DFT results

With HSE06 hybrid DFT, we obtain for a V_Pd^0 center (site 3 of 3) in InPd5Sc6 (C2/m) (24-atom cell, from the pure elements) (remark: doubtful: it includes the strain energy of another functional's geometry) a formation enthalpy of 2.5 eV.
With BEEF-vdW, we obtain for a v_V^0 center in PtV3Zr2 (P63/mmc) (36-atom cell, from the pure elements) (remark: doubtful: it includes the strain energy of another functional's geometry) a formation enthalpy of 2.7 eV.
Calculations on a neutral Se vacancy in a sheet of Ni5GaSe2 (32-atom cell, from the pure elements) with HSE06 hybrid DFT (remark: doubtful: it includes the strain energy of another functional's geometry) yield a formation enthalpy of 2.8 eV.
With PET-OMAD-S (machine-learned potential), we obtain for a Te_Hg^0 center (next to 4 Se) in ordered Mg0.25Hg0.75Se0.5Te0.5 (Pmm2) (32-atom cell, from the pure elements) a formation enthalpy of 1.4 eV.
With r2SCAN+D4, we obtain for a V_Ga^0 center in Al2GaN3 (P4/nmm) (48-atom cell, from the pure elements) (remark: doubtful: it includes the strain energy of another functional's geometry) a formation enthalpy of 5.3 eV.
With DFT (PBEsol), we obtain for a neutral B interstitial in Y6PdIn2 (P-62m) (27-atom cell, from the pure elements) a formation enthalpy of 0.2 eV.
Calculations on a V_Ag^0 center (site 4 of 5) in Ag15Pt (P-6m2) (32-atom cell, Pt-rich) with PET-OMat-S (machine-learned potential) yield a formation enthalpy of 0.7 eV.
With SevenNet-0+D3(BJ) (machine-learned potential), we obtain for a V_Tl^0 center in InTlNa2S4 (P2/m) (32-atom cell, from the pure elements) a formation enthalpy of 3.1 eV.
Calculations on a neutral O vacancy (site 1 of 2) in Mo2VO6 (P42/mnm) (36-atom cell, from the pure elements) with HSE06 hybrid DFT (remark: doubtful: it includes the strain energy of another functional's geometry) yield a formation enthalpy of 4.3 eV.
Calculations on a Pd_Ga^0 center in GaPdNb6 (Pm-3) (32-atom cell, from the pure elements) with DFT (PBEsol) yield a formation enthalpy of -0.1 eV.
Calculations on a Pd_Fe^0 center in Ni3Pd3Fe2 (Pmmm) (32-atom cell, from the pure elements) with DFT (PBEsol) yield a formation enthalpy of 0.3 eV.
Calculations on a v_Te^0 center (next to 1 V and 2 Zr) in a sheet of VZr2Te6 (27-atom cell, from the pure elements) with DFT (PBEsol) yield a formation enthalpy of 2.2 eV.
With WC, we obtain for a Se_S^0 center (next to 1 Mg and 3 Zn) in ordered Mg0.25Zn0.75S0.5Se0.5 (R3m) (32-atom cell, from the pure elements) (remark: doubtful: it includes the strain energy of another functional's geometry) a formation enthalpy of 0.3 eV.
Calculations on a Hf_Nb^0 center in NbTaHf (P3m1) (27-atom cell, from the pure elements) with r2SCAN+SOC (remark: doubtful: it includes the strain energy of another functional's geometry) yield a formation enthalpy of 0.2 eV.
Calculations on a Sr_Pd^0 center (site 1 of 4) in Pd3Sr2AsP2 (Immm) (32-atom cell, from the pure elements) with BEEF-vdW (remark: doubtful: it includes the strain energy of another functional's geometry) yield a formation enthalpy of 1.3 eV.
With MACE-MPA-0 (machine-learned potential), we obtain for a Zr_Cu^0 center in ZrCuCsSe3 (Cmcm) (36-atom cell, from the pure elements) a formation enthalpy of -1.0 eV.